Computed values

Q: What does HISS give for Al incorporated on the La sublattice (Al_La) in A-type La2O3 (total spin moment of 1 μB in the +1 charge state and 0 μB in the 0 charge state) (remark: such values missed their lab check)?
A: The emission linewidth at 0 K for electron capture by the +1 charge state is 0.49 eV.

Task: estimate the rev-vdW-DF2 result for the decomposition of surface-bound SiH3SiHSiH3 to surface-bound SiH3SiH and SiH3 on silicon-terminated tetragonal MoSi2(112) (remark: the saddle is mainly another motion than the bond's breaking).
Answer: length of the breaking Si-Si bond at the TS 2.40 Å, ν‡ (magnitude of the imaginary frequency, fixed slab) 65 cm⁻¹, net QTAIM charge on the adsorbate in the transition state 0.00 e and zero-point vibrational energy correction to the forward reaction barrier -0.01 eV

Q: What does scalar-relativistic Hartree-Fock give for an isolated pair of neutral F and Au atoms (lowest electronic state found, relative to the separate atoms) (remark: not checked against measurements)?
A: The interaction energy ΔE_int at 1.2 Å is 26.62 eV, the interaction energy ΔE_int at 1.3 Å is 15.02 eV, the interaction energy ΔE_int at 1.4 Å is 7.967 eV, the interaction energy ΔE_int at 1.5 Å is 3.767 eV, the interaction energy ΔE_int at 1.6 Å is 1.320 eV and the interaction energy ΔE_int at 1.8 Å is -0.766 eV.

Q: What does r²SCAN ΔSCF give for the vacancy-C pair (V_O–C_O) in α-Al2O3 (charge 0, atom: C with 4 Al at 1.87 to 1.99 Å, part of the defect) (remark: such values missed their lab check; less sure, as charge may have moved towards the hole)?
A: The C 1s core-level binding energy shift relative to substitutional C on the Al site in charge state +1 is -12.07 eV and the C 1s XPS shift due to final-state effects (referenced to carbon substituting for aluminum in the +1 charge state) is -1.08 eV.

Task: estimate the r²SCAN+rVV10 result for RuCpEt(CO)2 adsorbed on α-cristobalite SiO2(101) with 4.9 single silanols per nm² (molecularly adsorbed at 0.61 per nm²).
Answer: E_def,surf 0.20 eV, ΔE_def of the adsorbate 0.02 eV, adsorbate-surface interaction energy relative to the deformed fragments -1.00 eV and ΔEc,nl on adsorption (nonlocal dispersion term) -0.38 eV

Task: estimate the B2GP-PLYP-D3(BJ)//ωB97X-D3(BJ) result for the gas-phase dissociation ZrCp2Me2 → ZrCp2Me + CH3 (remark: not checked against measurements).
Answer: dissociation energy at 0 K 2.64 eV

Q: What does r²SCAN + Landauer transport give for the CsCl-type NiAl Σ5(310)[001] STGB decorated with O interstitials (solute concentration per unit boundary area: 3.86 nm⁻²) (remark: this method missed its lab check on pure metals' clean boundaries; the solute changed the boundary's structure)?
A: The excess specific resistance relative to the clean boundary is 0.415 fΩ m², the AR is 0.990 fΩ m², the electron reflection coefficient R (mean) is 49.7 % and the Landauer conductance per unit cross-sectional area is 0.5025 ×10¹⁵ S/m².

Task: estimate the r²SCAN + T-matrix and Boltzmann transport result for Nb incorporated on the In sublattice (Nb_In) in c-In2O3 (+2 charge state on the C2 indium site, excluding phonon scattering by free carriers) (remark: this method missed its lab check on dopants that give free carriers; the defect's scattering is probably a little low).
Answer: defect concentration for a 10% reduction in lattice thermal conductivity at 300 K 1.3e+20 cm^-3

Task: estimate the r²SCAN+rVV10 result for the etch step (*Ge)(*GeH)(*Si)SiF + HF(g) + H2O(g) → (*GeH)(*Si)SiF2 + *GeH + H2O(g) (HF breaking the Si-Ge back bond, with H2O as the proton's relay) on Si0.5Ge0.5(100)-(2×1), with one H on each dimer atom (at the Si that starts bonded to F at 1.61, Si at 2.36, Ge at 2.39 and Ge at 2.46 Å, whose 2.39 Å bond breaks, 1.22 nm² cell) (remark: this method missed its lab check on barriers; a higher saddle may lie on the way; one random arrangement of the alloy; the saddle covers only a later part of the step).
Answer: energy barrier from the adsorbed reactants to the transition state 1.04 eV and energy of the transition state with respect to the infinitely separated reactants 0.12 eV

Task: estimate the PW6B95-D3(BJ)//ωB97X-D3(BJ) result for the gas-phase reaction WF6 + cyclo[OSiH2OSiH2OSiH2] → W(OSiH2OSiH2OSiH2F)F5 (second reactant: a molecular model of a siloxane ring of three Si; surface modeled: silica) (remark: not checked against measurements; part of the path wasn't followed, so the barrier may be higher).
Answer: 298 K activation enthalpy for the singlet channel measured from the separated-reactant asymptote 63.6 kJ/mol

Q: What does r²SCAN ΔSCF give for Mg on Ga's site next to interstitial F in wurtzite GaN [P63mc] (charge -2, atom: F with 1 Mg at 1.88 Å, 2 Ga at 1.99 Å and 6 N at 2.34 to 2.45 Å, part of the defect) (remark: such values missed their lab check, which had only other elements)?
A: The F 1s core-level binding energy shift relative to substitutional F on the N site in charge state +2 is -4.04 eV, the initial-state term of ΔEB(F 1s) (reference: F on the N site, defect charge +2) is -4.83 eV and the F 1s XPS shift due to final-state effects (referenced to fluorine substituting for nitrogen in the +2 charge state) is 0.79 eV.

Task: estimate the DFT-PBEsol result for a rutile cell of 8 TiO2 formula units with 2 Ti replaced with Ca and 2 O atoms removed (lowest arrangement found, stress-free, space group Amm2, the ideal rutile cell's axes a ≤ b) (remark: the same calculation in PBEsol on the r2SCAN+rVV10 structure missed its lab check; the rutile cell is probably only metastable; the rutile cell is partly reconstructed; its symmetry isn't settled).
Answer: electronic contribution to the permittivity along a 4.85, bb component of the electronic dielectric tensor 4.85 and ε∞ along c 5.32

Task: estimate the ωB97M-V/C-PCM//B3LYP-D4 result for the Si–O bond-breaking reaction of SiH2(SiH3)-OH (a cluster representing silicon) with H3PO4 in water (associative attack at 1 molar etchant, with 3 more water molecules included explicitly) (remark: this method missed its lab check).
Answer: free energy of the pre-reaction complex with respect to the isolated reactants at 25 °C 18.9 kJ/mol, free energy of TS1 (Si–O formation with H transfer) relative to the isolated reactants at 25 °C 53.4 kJ/mol and relative free energy of the product complex (PC) at 25 °C, with the sum of the isolated reactants set to zero 7.2 kJ/mol

Task: estimate the LAK on r²SCAN geometries result for GaAs (F-43m) with Be replacing 1.56% of the Ga atoms (3.4×10²⁰ cm⁻³) (without spin-orbit coupling, periodic arrangement of neutral dopant atoms, undoped bulk r2SCAN cell dimensions) (remark: not checked against measurements).
Answer: free-hole count per dopant 1

Q: What does r²SCAN-D4//ωB97X-D3(BJ) give for the gas-phase dissociative ionization e⁻ + guan → (CH3)2CHNC(N(CH3)2)NC(CH3)2 + H⁺ + 2 e⁻ (parent molecule: the neutral radical of the N,N'-diisopropyl-2-dimethylamidoguanidinato ligand) (remark: not checked against measurements)?
A: The thermodynamic threshold (T = 0 K) is 14.84 eV.

Task: estimate the B3LYP-D4/C-PCM with no outer waters result for Cu(CH4N2O)(H2O)2⁺ (aq) (distorted T-shaped, singlet, ligand bound by 1 carbonyl O; ligand, in any protonation state: urea).
Answer: O–H bond length of the H with the most positive partial charge 0.972 Å, E_ZPE 294.6 kJ/mol and number of atoms coordinated to Cu 3